Calculated properties

LDA (VWN) predicts that RuCoNi2Si8 (Cmmm) (+1.5% biaxial strain in the (001) plane) has an electronic DOS in a window of about ±0.4 eV centered on the Fermi energy of 0.283 states/eV per atom. PW91 gives monoclinic Zr2TiN3 (P2/m) an electronic DOS in a window of about ±0.4 eV centered on the Fermi energy of 0.386 states/eV per atom.